{"compound": "TiFe6Zn2Ga4", "space_group": "Immm", "method": "r²SCAN", "density [g/cc]": 7.44, "cohesion energy [eV per atom]": 3.75, "total DOS at the Fermi energy [per eV per atom]": 0.514}
{"compound": "ZrFe6Sn6", "space_group": "P6/mmm", "method": "r2SCAN+rVV10", "density [g/cc]": 8.61, "energy relative to the most stable decomposition products [meV atom⁻¹]": 31, "cohesion energy [eV per atom]": 4.42, "total DOS at the Fermi energy [per eV per atom]": 0.23}
{"compound": "TiGeSe3", "space_group": "Pnma", "method": "r2SCAN+D4", "density [g/cc]": 4.94, "energy relative to the most stable decomposition products [meV atom⁻¹]": 4}
{"compound": "Ti2SnB", "space_group": "R-3m", "method": "r²SCAN", "density [g/cc]": 6.17, "energy relative to the most stable decomposition products [meV atom⁻¹]": 137, "cohesion energy [eV per atom]": 5.25, "total DOS at the Fermi energy [per eV per atom]": 0.48}